Crystal	Space group	Case	Functional	Result
tetragonal YC2	I4/mmm, no. 139	neutral C vacancy, C-rich growth conditions	r²SCAN	energy of formation 0.47 eV
Ba2TeSe2	I4/mmm, no. 139	P dopant on a Se site	r2SCAN+rVV10 with HSE06 band edges	number of unpaired electrons in the +1 charge state 2; number of unpaired electrons in the 0 charge state 1; number of unpaired electrons in the -1 charge state 0.00
wurtzite AlN	P6_3mc, no. 186	pair made of a Li dopant on an Al site and a H interstitial	HSE06	pairing energy for (Li_Al-H_i)^{•} from Li_Al^{×} + H_i^{•} (positive = bound) 1.43 eV; pairing energy for (Li_Al-H_i)^{×} from Li_Al′ + H_i^{•} (positive = bound) 2.01 eV; pairing energy for (Li_Al-H_i)′ from Li_Al′′ + H_i^{•} (positive = bound) 2.74 eV; pairing energy for (Li_Al-H_i)′′′ from Li_Al′′ + H_i′ (positive = bound) -0.86 eV
TaCo3	R-3m, no. 166	(10-11)-oriented surface, terminated by a half layer of Co over 2 Co and Co	r²SCAN	directionally averaged tensile surface stress 2.1 N/m